Computed values

| Crystal | Symmetry | System | Theory | Minimum optical phonon frequency ω_min at the Γ point (imaginary modes negative) [1/cm] |
|---|---|---|---|---|
| C4H3Cl2NS | P21/c, #14 | at 1.5 GPa | PET-OMAD-S+D3(BJ) (machine-learned potential) | 13.11 |